First-principles data

According to GGA-PBEsol, Al3GaN4 (space group #6) (-1% biaxial strain in the (010) plane) has an orientationally averaged effective hole mass (harmonic average) of 0.665 mₑ, an energy difference ΔE with respect to the unstrained lattice of 2.632 meV per atom and an avg. in-plane stress (+ = tension) of -3.947 GPa.
According to rev-vdW-DF2, Pb2SeSn2Te3 (space group #6) has an electron effective mass m* of 0.19 mₑ.
According to GGA-PBE, spinel zinc gallate (space group #227) has a Poisson's ratio (Voigt–Reuss–Hill average) of 0.301, a polycrystalline longitudinal elastic wave velocity v_l of 6.783 km/s, a speed of sound (shear waves, polycrystal) of 3.618 km/s and a Debye temperature from elastic constants of 544.0 K.
According to HSE, defect chalcopyrite cadmium gallium selenide (+3% biaxial strain in the (001) plane) has a calculated minimum vertical band gap of 2.287 eV. Measurements on unstrained CdGa2Se4 (thiogallate, I-4) find a smallest direct gap of 2.32 eV (300 K, allowed transition, optical).
At the LAK level, a sheet of SnZnTe2 shows an orientationally averaged effective hole mass (harmonic average) of 0.208 mₑ.
At the SevenNet-l3i5 (machine-learned potential) level, AgCrTe2 (space group #160) shows a lowest optical phonon frequency at Γ (imaginary shown as negative) of 55.61 cm-1.
At the MEAM (force field) level, Co2Mn3Ni (space group #123) (remark: without LO-TO splitting) shows a highest phonon wavenumber at q = 0 (without LO–TO splitting) of 281 cm-1.
According to GGA-PBE, Mg5O7Zn2 (space group #139) (-1.2% uniaxial strain along [001]) has a mean strain normal to the load axis of 0.367 %.